{"compound": "isolated O atom on unsupported monolayer MoS2 (1H phase) with one upper-surface S vacancy", "system": "at the transition state for permeation", "method": "RPBE-D3(0) on r²SCAN+rVV10 geometries", "remark": "bonds of the sheet break open; the guest pulls one of the sheet's atoms from its place", "total magnetic moment μ_tot (spin contribution) [μB]": 2}
{"compound": "O vacancy with added F near the interface of Hf0.5Zr0.5O2/SiO2 on Si(001)", "system": "interface 2 (first one between SiO2 and Hf0.5Zr0.5O2), 0.1 Å into a-Hf0.5Zr0.5O2", "method": "HSE06", "remark": "one site in one model", "net spin magnetic moment in charge state +1 [μB]": 0.00, "distance from the F atom to its nearest bonded neighbor, Zr, in the +1 charge state [Å]": 2.147, "IAO charge of the F atom, charge state +1 [e]": -0.52}
{"compound": "O-site N near the a-Al2O3/a-InGaZn4O7 interface", "system": "mixed Al/Ga/Zn coordination (1/1/2), 0.3 Å inside a-Al2O3 from interface 1", "method": "HSE06", "remark": "one site in one model", "net spin magnetic moment in charge state +3 [μB]": 2, "distance from the N atom to its nearest bonded neighbor, O, in the +3 charge state [Å]": 1.236, "IAO charge of the N atom, charge state +3 [e]": -0.12, "largest atomic Hirshfeld spin population, on N, charge state +3 [μB]": 1.05}
{"compound": "missing O atom near the interface of a Si2N2O film on Si(001)", "system": "a-Si2N2O side, 0.3 Å from interface 1, site with 2 Si nearest neighbors", "method": "HSE06", "remark": "one site in one model", "net spin magnetic moment in charge state 0 [μB]": 0.00, "smallest Si-Si interatomic distance across the vacant site (charge state 0) [Å]": 2.88}
{"compound": "a Ge vacancy near the interface of pseudomorphic Si0.5Ge0.5 on Si(001)", "system": "7.7 Å into the Si0.5Ge0.5 from interface 1, at a site bonded to 3 Ge + 1 Si", "method": "HSE06", "remark": "one site in one model", "net spin magnetic moment in charge state 0 [μB]": 0.00, "smallest Ge-Ge interatomic distance across the vacant site (charge state 0) [Å]": 2.85}
{"compound": "H_i near the a-La2O3/a-SiO2 interface", "system": "3.0 Å from interface 2 in a-La2O3, coordinated by 1 La and 1 O in the +1 charge state and by 3 La in the -1 charge state", "method": "HSE06", "remark": "one site in one model; its depth differs with its charge", "net spin magnetic moment in charge state +1 [μB]": 0.00, "distance from the H atom to its nearest bonded neighbor, O, in the +1 charge state [Å]": 0.968, "IAO charge of the H atom, charge state +1 [e]": 0.36}
{"compound": "Mg on Ga's site near the interface of amorphous Al2O3 on amorphous InGa3Zn2O8", "system": "0.3 Å into the amorphous InGa3Zn2O8 from interface 1, at a site bonded to 4 O", "method": "HSE06", "remark": "one site in one model", "net spin magnetic moment in charge state 0 [μB]": 1, "distance from the Mg atom to its nearest bonded neighbor, O, in the 0 charge state [Å]": 1.970, "IAO charge of the Mg atom, charge state 0 [e]": 1.67, "largest atomic Hirshfeld spin population, on O, charge state 0 [μB]": 0.86}
{"compound": "Al vacancy near the interface of a SiO2 layer on the polar faces of Al0.25Ga0.75N", "system": "depth 3.9 Å in Al0.25Ga0.75N, interface 2 = N-polar (000-1) Al0.25Ga0.75N meeting SiO2, 4 N nearest neighbours", "method": "HSE06", "remark": "one site in one model; the defect moves or rebonds away from this site", "net spin magnetic moment in charge state +3 [μB]": 0.00, "smallest N-N interatomic distance across the vacant site (charge state +3) [Å]": 1.26}
{"compound": "O_i near the m-HfO2(001)/a-SiO2 interface", "system": "distance to interface 2 = 5.4 Å, in a-SiO2, CN(Si) = 2 at q = 0, CN(Si) = 2 at q = -2", "method": "HSE06", "remark": "one site in one model; the defect moves or rebonds away from this site", "net spin magnetic moment in charge state 0 [μB]": 0.00, "distance from the O atom to its nearest bonded neighbor, Si, in the 0 charge state [Å]": 1.606, "IAO charge of the O atom, charge state 0 [e]": -0.92}
{"compound": "In-site Cu near the a-HfO2/a-In3GaZn2O8 interface", "system": "a-In3GaZn2O8 side, 0.6 Å from interface 2, site with 6 O nearest neighbors", "method": "HSE06", "remark": "one site in one model", "net spin magnetic moment in charge state +1 [μB]": 1, "distance from the Cu atom to its nearest bonded neighbor, O, in the +1 charge state [Å]": 1.869, "IAO charge of the Cu atom, charge state +1 [e]": 1.30, "largest atomic Hirshfeld spin population, on Cu, charge state +1 [μB]": 0.71}
{"compound": "V_O + 2H defect close to the β-Ga2O3(-201)/amorphous SiO2 interface", "system": "depth 1.0 Å in β-Ga2O3 (from interface 1)", "method": "HSE06", "remark": "one site in one model; its depth differs with its charge", "net spin magnetic moment in charge state +2 [μB]": 0.00}
{"compound": "one Br atom on free-standing monolayer 1H-WS2 with two S vacancies, one in each face and as close as they can be", "system": "where it lands", "method": "RPBE-D3(0) on r²SCAN+rVV10 geometries", "total magnetic moment μ_tot (spin contribution) [μB]": 1}